Computed values

Compound, Space group, System, Theory, Minimum optical phonon frequency ω_min at the Γ point (imaginary modes negative) [cm-1]
Ge₂BiInSe₅, #8, -, PBEsol, -43.73
In₅GaP₄Sb₂, #21, +0.5% uniaxial strain parallel to [010], MACE-MPA-0 (machine-learned potential), 45.98